Formula; Symmetry; Theory; Result
Ni2OSCl2; Pmm2; rev-vdW-DF2; magnetic moment 0.07 μB/atom
Pb5ZnS4Se2; C2/m; SevenNet-l3i5 (machine-learned potential); enthalpy of formation -0.51 eV atom⁻¹